Simulation summary

According to r²SCAN+rVV10, a free-standing (0001) film of 4 cation layers cut from hexagonal (P-3m1) La2O3 (indexed on a 3.9 × 3.9 × 6.1 Å cell, at -2% biaxial strain, bare) (remark: not checked against measurements) has a surface energy γ (mean of both faces, relative to the equally strained crystal) of 0.89 J/m2, an energy relative to the bulk hexagonal (P-3m1) phase without strain of 381.8 meV per cation, an energy of the equally strained crystal that it was cut from relative to the bulk hexagonal (P-3m1) phase without strain of 25.0 meV per cation and an unsigned vacuum potential jump ΔV_vac between opposite faces of 0.00 eV. According to r²SCAN+rVV10, the etch step (*GeH)(*Si)2Si(OH) + HF(g) + H2O(g) → (*Si)2SiF(OH) + *GeH2 + H2O(g) (HF breaking the Si-Ge dimer bond, with H2O as the proton's relay) on Si0.5Ge0.5(100), with OH on each dimer's Si and H on its Ge, on alternate sides of the row (at the Si that starts bonded to O at 1.66, Si at 2.35, Si at 2.36 and Ge at 2.47 Å, whose 2.47 Å bond breaks, 1.22 nm² cell) (remark: this method missed its lab check on barriers; one random arrangement of the alloy) has an Ea (from the adsorbed state) of 0.83 eV, a ΔETS vs. isolated reactants of -0.49 eV, a reverse barrier from the adsorbed products of 1.40 eV and an overall energy barrier (largest increase from any state to a subsequent one, including desorption) of 0.83 eV. At the PBEsol level, rock-salt MgO with 1 Sc for Mg and 1 Li for Mg in 16 formula units (lowest arrangement found, stress-free, space group I4/mmm, pseudocubic axes a ≤ b ≤ c, single domain at 0 K and fixed strain) (remark: the same calculation in r2SCAN+rVV10 missed its lab check; r2SCAN+rVV10 misses the rise in permittivity seen in real (Be,Mg)O films) shows a directionally averaged static relative permittivity εr of 11.4, a static k-value in the a direction of 11.3, a b-axis static k value of 11.3 and a static relative permittivity along the c axis of 11.6. According to HSE06 on r²SCAN geometries, N2OSi2 (Cmc2_1, orthorhombic) (sinoite structure, axes c < b < a, in tension along [100], other stresses relaxed) (remark: past the first instability in r2SCAN; on a coarse k-mesh that may miss the band edges) has an energy gap Eg at the strain of maximum r2SCAN stress of 1.76 eV. According to B2GP-PLYP-D3(BJ)//ωB97X-D3(BJ), the gas-phase ion-pair formation e⁻ + Y(iPr)Cl2 → Y(iPr)Cl⁺ + Cl⁻ + e⁻ (remark: not checked against measurements) has a thermochemical threshold at 0 K of 7.48 eV. According to r²SCAN+rVV10, a C atom (bonded to O and 2 C, and to Ir of the surface; C-O 1.44 Å, C-C 1.50 to 1.51 Å, C-surface Ir 2.18 Å; one of 2 alike) of intact adsorbed Ir(acac)3 on bare Ir(111) (coverage 0.63 per nm²) has a height above the topmost non-hydrogen atom of the adsorbate-free surface of 2.1 Å. At the ωB97M-V/SMD//B3LYP-D4 level, B–O bond cleavage in BF2-OSi(OH)3 (a borosilicate glass cluster model) by H3PO4 in aqueous solution (3 further explicit waters, etchant at 1 mol/L, associative path) (remark: this method missed its lab check; no saddle was found, so a constrained structure stands in for it) shows an electronic energy of TS2 (B-O bond cleavage and H transfer) relative to the separated reactants of -27.4 kJ/mol. According to r2SCAN, an O atom (bonded to 1 In and 2 Ga; to 2 In and 1 Ga without the defect; 2.58 Å from the defect) at an O vacancy holding two H (charge 0; as two H on metals; the missing O was bonded to 3 Ga; nearest metals Ga at 2.1 Å, Ga at 2.3 Å, Ga at 2.9 Å, Zn at 3.0 Å and Ga at 3.2 Å) in amorphous In-Ga-Zn-O (In:Ga:Zn = 1:4:1) (remark: not checked against measurements; a learned potential made the glass; includes a lasting rearrangement of the glass; with the core hole its sign may differ) has a ΔEB(O 1s, initial state) with respect to the pristine-film O average of 0.60 eV and an initial-state O 1s core-level shift (CLS) from the same atom's binding energy in the pristine structure of 0.31 eV.